When CoPt6Sn (#123) (+2% biaxial strain in the (001) plane, other dimensions held) is calculated with PBEsol+DMFT, the max. long-lived d moment (PM state) is 1.851 μB and the maximum instantaneous local moment of a d shell is 2.001 μB.
When O2SiV (#166) is calculated with DFT (LDA), the DOS near EF (about ±0.2 eV) is 0.635 states/eV per atom and the average Fermi velocity is 3.679 10⁵ m/s.
We ran LAK on AlGa (#166) (-1.5% biaxial strain in the (0001) plane) and found that its DOS near EF (about ±0.2 eV) is 0.362 states/eV per atom and its average Fermi velocity is 15.05 10⁵ m/s.
We ran LAK on AlGaZr6 (#187) and found that its DOS near EF (about ±0.2 eV) is 0.767 states/eV per atom.
We ran mBJ on F3O3SeTl3 (#160) and found that its me* is 0.60 m_e.
We ran DFT-PBEsol on Nb2Pb4Sb4TaV (#107) and found that its magnetic moment is 0.11 μ_B/atom.
We ran r2SCANh on C5H10N2S2 (C2/c) and found that its calculated band-gap energy is 4.51 eV.
We ran MACE-MPA-0 (machine-learned potential) on Pt3AuZn4 (P4/mmm) (remark: without LO-TO splitting) and found that its ω_max(Γ) is 186 cm⁻¹.